Simulation summary

1. monoclinic HfO₂, (La_Hf–Cuᵢ) defect complex, charge +1, spin 1/2, about C1 symmetry, nucleus: O with 1 Cu at 1.91 Å and 3 Hf at 2.13 to 2.20 Å, 1.91 Å from the atom with the most spin: HSE06 hybrid DFT ¹⁷O hyperfine coupling (A_xx + A_yy + A_zz)/3 -33.7 MHz, anisotropic part b of the ¹⁷O hyperfine interaction (A∥ = a_iso + 2b) -17.4 MHz, ¹⁷O quadrupole coupling constant -3.16 MHz, η_EFG 0.57, Voronoi spin population of the atom 0.094 electrons, integrated s spin density inside the atomic PAW sphere 0.004 electrons